First-principles data

[r2SCAN meta-GGA] Ca1 Mg1 O1 S1(120) (Pca2₁, No. 29), top layer CaS, then MgO, from the bulk band edges: conduction band minimum below the vacuum level = 1.86 eV
[HSE06 hybrid DFT] beta-Gd₂Mo₃O₁₂(001) (P-42₁m, No. 113), top layer O, then Mo, from the bulk band edges: conduction band minimum below the vacuum level = 4.80 eV